| formula | symmetry | system | functional | average biaxial true stress at 0.8% equibiaxial strain [GPa] | average biaxial true stress at 2% equibiaxial strain [GPa] | average biaxial true stress at 4% equibiaxial strain [GPa] | average biaxial true stress at 6% equibiaxial strain [GPa] | average biaxial true stress at 8% equibiaxial strain [GPa] | average biaxial true stress at 10% equibiaxial strain [GPa] |
|---|---|---|---|---|---|---|---|---|---|
| BAs | F-43m | stretched equally in all directions within (110), thickness unconstrained | PBEsol | 2.79 | 6.69 | 12.4 | 17.0 | 20.8 | 23.7 |